Computed values

With LAK on r2SCAN geometries, we obtain for an O atom (bonded to 2 In and 1 Zn; 3.49 Å from the defect) at an O vacancy (charge +2; the missing O was bonded to 1 In, 1 Ga and 2 Zn; nearest metals In at 2.4 Å, Zn at 2.4 Å, Ga at 2.6 Å, Zn at 3.0 Å and Zn at 3.2 Å) in amorphous InGaZnO4 (cooled at 270 K/ps) (remark: such values missed their lab check; a learned potential made the glass) a ¹⁷O C_Q of 5.39 MHz.